Calculated properties

PBEsol+SOC gives TiTa4Fe5 in #123 ((001) plane strained biaxially by -2.4%) a DOS within ~0.2 eV of EF of 0.819 states/eV per atom, a largest atomic spin magnetic moment of 1.018 μB and a maximum on-site orbital magnetic moment (absolute value) of 0.039 μB. PBEsol gives CaPb3 in #221 ((001) plane strained biaxially by -1%) (remark: doubtful) a DOS within ~0.2 eV of EF of 0.480 states/eV per atom and an avg. Fermi velocity vF of 5.000 10⁵ m/s. rSCAN predicts that MnCoFe2 in #123 (+0.75% [001] uniaxial strain) has a DOS within ~0.2 eV of EF of 0.495 states/eV per atom, an avg. Fermi velocity vF of 2.677 10⁵ m/s, a spin polarization P close to the Fermi level of 61.77 % and a largest atomic spin magnetic moment of 2.760 μB. HSE06 predicts that Co2Pt2NiAl5 in Amm2 (+2.4% uniaxial strain along [010]) has a DOS within ~0.2 eV of EF of 0.286 states/eV per atom and a spin polarization P close to the Fermi level of -10.75 %. PBEsol predicts that Ba2NbSnO6 in #123 has a DOS within ~0.2 eV of EF of 0.277 states/eV per atom. optB88-vdW predicts that Sn5Ge4Si in #8 has a DOS within ~0.2 eV of EF of 0.057 states/eV per atom. optB88-vdW predicts that Ir2PtNi in Cmcm (remark: doubtful: the average over energy may be far from the value at the Fermi level itself, and can even change the other way) has a DOS within ~0.2 eV of EF of 1.368 states/eV per atom. v2-sregTM predicts that BaRh2Sn in P63/mmc (-3% biaxial strain in the (10-10) plane) has a DOS within ~0.2 eV of EF of 0.632 states/eV per atom.